DFT results

When C on O's site next to S on O's site in monoclinic HfO2 [P21/c] (in its lowest form at each charge) is calculated with DD-r2SCAN (remark: its two charges lie on unlike sites or axes; not checked against measurements), the transition level above valence band (+1/0) is 3.62 eV, the pressure coefficient of the transition level's height above the valence band (+1/0) is 7 meV/GPa and the pressure coefficient of the transition level's depth below the conduction band (+1/0) is 1 meV/GPa.
When the reaction O-Zr(C5H5)(NMe2)2* + OH → O-Zr(C5H5)(NMe2)(NMeCH2)* + H2O (hydrogen abstraction by a radical; following O-H* + ZrCp(NMe2)3 → O-Zr(C5H5)(NMe2)2* + HNMe2; the grafted Zr is bonded to one O of the surface) on hydroxylated α-cristobalite SiO2(101) (single silanols, 4.9 OH/nm²) (cell area 1.63 nm²) is calculated with r2SCAN+rVV10, the zero-point correction to the reaction energy (from the separated reactants to the separated products) is -0.03 eV.
We ran rev-vdW-DF2 on adsorbed H on the stepped (211) face of Rh (1.4 H/nm², most stable site) (remark: this method missed its lab check on pure metals) and found that its adsorption energy (H taken from gaseous ½ H2, negative if exothermic) is -0.59 eV.
When a surface Ru atom (bonded to O and 9 Ru, and to S of the adsorbate; 1.1 Å below the adsorbate-free surface's top heavy atom; one of 2 alike) beside intact adsorbed SO2 on Ru(0001) with one hcp-bound O atom per four top-layer Ru atoms (2×2 periodicity) (θ = 0.99 nm⁻²) is calculated with PBEsol ΔSCF on r2SCAN+rVV10 geometries, the core-level Ru 3d5/2 binding energy (from the Fermi level, calibrated to one measured line) is 280.02 eV and the core-level Ru 3d5/2 binding-energy shift (relative to the substrate's own line) is 0.03 eV.
When an ordered monolayer of the amine C4H11N (R-NH2 → RNH2*, R = butyl) on bare Ir(111) (3.93 molecules per nm², 1 per cell) is calculated with BEEF-vdW on rev-vdW-DF2 geometries (remark: this kind of calculation missed its lab check; such changes were mostly too negative), the change in work function on coating is -3.03 eV.
When a Ga atom (bonded to 4 O; 3.88 Å from the defect) at interstitial H (charge +1; as a hydroxyl; nearest metals Ga at 2.2 Å, Zn at 2.4 Å, Zn at 2.4 Å, Zn at 2.5 Å and In at 2.7 Å) in amorphous InGaZnO4 cooled from the melt at 3 K/ps is calculated with DFT-r2SCAN (remark: such values missed their lab check; a learned potential made the glass), the quadrupole coupling C_Q of ⁷¹Ga is 11.7 MHz and the field-gradient asymmetry η is 0.46.
When the etch step (*Ge)2(*GeH)GeH + F2(g) → (*Ge)(*GeH)GeHF + *GeF (F2 breaking the Ge-Ge back bond) on Ge(100)-(2×1), with one H on each dimer atom (1.28 nm² cell) is calculated with rev-vdW-DF2//r2SCAN+rVV10 (remark: not checked against measurements), the reaction energy (from the separated reactants to the product) is -5.31 eV.
We ran RPBE on one Pd adatom at the A step of Hf(0001), the step with a square microfacet (remark: the same calculation in r2SCAN+rVV10 missed its lab check on barriers; the slab's magnetism may be an artefact) and found that its hopping barrier on the upper terrace is 0.290 eV, its hopping barrier along the step's foot is 0.460 eV, its barrier for descending the step by a hop, from its upper edge is 1.034 eV, its Ehrlich-Schwoebel barrier by a hop (descent saddle less terrace saddle) is 0.825 eV, its barrier for descending the step by exchange, from its upper edge is 1.122 eV and its Ehrlich-Schwoebel barrier by exchange (descent saddle less terrace saddle) is 0.914 eV.
We ran r2SCAN molecular dynamics on one impact of a neutral 5 eV F atom on Br/Si(100)-(2×1) (two Br per dimer, one on each atom) (θ = 0°, impact point 0.1 Å from the uppermost Si atom, impact parameter 0.77 Å to an Br at +2.1 Å and 0.10 Å to an Si at 0 Å relative to the top, Ts = 0 K) (remark: not checked against measurements; one trajectory, not a mean) and found that its kinetic energy of the reflected F is 2.42 eV, its share of its energy that the reflected F keeps is 48.4 %, its exit angle of the reflected F (from the normal) is 57 degrees and its scattering angle of the reflected F (from its incident direction) is 123 degrees.
We ran r2SCAN on HSE06 geometries on a palladium-for-gallium substitution in GaAs (gallium arsenide) (charge -1, spin 1, about C3v symmetry, nucleus: Ga with 4 As at 2.41 to 2.47 Å, 3.95 Å from the atom with the most spin, mean of 3 alike) (remark: the ground state is unsure; sensitive to the k-mesh) and found that its net spin on the atom (in its Voronoi cell) is 0.013 electrons.
We ran r2SCAN with semicore states on an O atom (bonded to 4 In at 2.15 to 2.26 Å) in amorphous phase of In-Ga-Zn-O with 10:1:1 cation stoichiometry (defect-free quenched configuration #5) (remark: such values missed their lab check; a learned potential made the glass) and found that its quadrupole coupling C_Q of ¹⁷O is -1.36 MHz.
We ran r2SCAN+rVV10 on an F atom (bonded to S, and to Zr of the surface) of intact adsorbed SF6 on hydroxylated (-111) surface of monoclinic ZrO2 with 4.5 bridging OH groups per nm² (θ = 0.75 nm⁻²) and found that its bond length F-S is 1.60 Å, its bond length F-Zr (to the surface) is 2.68 Å and its height above the adsorbate-free surface's top heavy atom is 1.0 Å.
We ran rev-vdW-DF2 on SiH3N(CH3)2 adsorbed on Si-terminated PtSi(011) (axes b < a < c) precovered with 15.8 Si per nm² (1.58 nm² cell) (remark: this method missed its lab check on clean surfaces; the surface itself rearranges; the search may have missed a lower arrangement of the layer) and found that its adsorption energy (negative if bound) is -1.02 eV and its change in adsorption energy from the clean surface (positive if weaker) is 0.36 eV.